Compound; Symmetry; Case; Theory; Result
Ta3Sb; Pm-3n; (211) surface; r²SCAN+rVV10; work function 3.92 eV
LaAgC; C2/m; NM calculation; r²SCAN+rVV10; "density 7.01 g/cm³; cohesive energy 5.30 eV/atom; states at Fermi level 0.434 per eV per atom"
Ag₂Si₄O₉; P1; -; r2SCAN; calculated least direct gap 2.51 eV
2:1 mixed CN/CF₃ monolayer on −2% strained Si(111); -; -; VASP (HSE06); "ionisation potential 8.61 eV; electron affinity 7.66 eV"